Compound & System & Functional & Remark & Stable charge state at the VBM of amorphous InGa₃Zn₂O₈ [e] & Defect charge state with the Fermi level at the conduction band edge of amorphous InGa₃Zn₂O₈ [e] \\
\hline
near-interface oxygen vacancy in a-Al₂O₃/a-InGa₃Zn₂O₈ & at a depth of 2.4 Å in amorphous InGa₃Zn₂O₈ from interface 1, with 2 Ga and 2 Zn nearest neighbors & TASK & one site in one model; shallow levels aren't counted; includes a wider rearrangement of the stack; a lower structure may be missing & 2 & 0.00 \\